At the PBEsol level, Fe2IrNi in P2/m (remark: not the ground state) shows a density of states within about 0.2 eV of the Fermi level of 1.237 states/eV per atom, a mean Fermi velocity of 2.618 10⁵ m/s, a spin polarisation near the Fermi level of -0.14 % and a largest spin moment on one atom of 2.561 μB.